{"compound": "Fe5ZnO8", "space_group": "F-43m", "system": "+2.4% strain along the [110] axis, no transverse cell relaxation", "method": "PET-OMat-S (machine-learned potential)", "strain energy [meV/atom]": 4.890, "uniaxial tensile stress (negative in compression) [GPa]": 5.636}
{"compound": "HfTi2TaSi8", "space_group": "Pm", "method": "PBEsol", "cell volume per atom [A^3/atom]": 14.6}
{"compound": "ScAlN2", "space_group": "R-3m", "system": "+3% uniaxial strain along [11-20]", "method": "r2SCAN", "average lateral strain [%]": -0.576}
{"compound": "IrIn", "space_group": "Pm-3m", "system": "(001)-plane biaxial strain: +3%", "method": "PBE", "min. optical phonon freq. at Γ (imag. as negative) [1/cm]": 136.8}
{"compound": "PtCu2Al6", "space_group": "P-3m1", "method": "rVV10", "remark": "doubtful: it includes the strain energy of another functional's geometry", "formation energy from the elements [eV atom⁻¹]": -0.40}
{"compound": "Ba2ZrHfO6", "space_group": "P4/mmm", "system": "initial space group P4mm", "method": "MACE-MPA-0 (machine-learned potential)", "formation energy from the elements [eV atom⁻¹]": -3.45}
{"compound": "paraelectric LiNbO3", "space_group": "R-3c", "system": "external pressure of 16 GPa", "method": "PBE", "orientationally averaged effective hole mass (harmonic average) [m₀]": 0.779}
{"compound": "TiSeTe", "system": "sheet", "method": "LDA", "electron work function [eV]": 5.07}
{"compound": "AuAgIn3", "space_group": "C2", "system": "in the AuAgSn3 lattice", "method": "PBEsol", "average distance from each atom to its closest neighbor [angstrom]": 2.772, "avg. 1NN shell distance (In site) [angstrom]": 2.995}
{"compound": "SnGe2SiO8", "space_group": "P3", "system": "external pressure of 5 GPa", "method": "HSE06@PBE", "calculated bandgap energy [eV]": 4.95}
{"compound": "Fe3CdSn", "space_group": "R3m", "system": "(0001)-plane biaxial strain: -1.5%", "method": "PET-OMat-S (machine-learned potential)", "strain energy [meV/atom]": 4.999, "average in-plane normal stress (+ tensile, − compressive) [GPa]": -3.456}
{"compound": "In2Ga2N3Sb", "space_group": "P1", "method": "LDA", "cell volume per atom [A^3/atom]": 17.2}
{"compound": "Co2PtPd5", "space_group": "P4/mmm", "method": "PET-OMat-S (machine-learned potential)", "elastic stiffness coefficient c44 [GPa]": 93.74, "Hill-averaged Poisson ratio": 0.314, "polycrystalline longitudinal sound velocity [km s⁻¹]": 4.498, "transverse wave speed cT in a polycrystalline solid [km s⁻¹]": 2.341, "Debye characteristic temperature from elastic data [K]": 320.4}
{"compound": "Ta2VNbO10", "space_group": "Amm2", "system": "external pressure of 20 GPa", "method": "PBE", "remark": "doubtful", "electron effective mass [m₀]": 2.36}
{"compound": "HfSSe", "system": "two-dimensional (2D) nanosheet", "method": "HSE06@PBE", "calculated bandgap energy [eV]": 1.56}
{"compound": "GeSi2O6", "space_group": "C222", "system": "external pressure of 9 GPa", "method": "rev-vdW-DF2", "calculated bandgap energy [eV]": 4.56}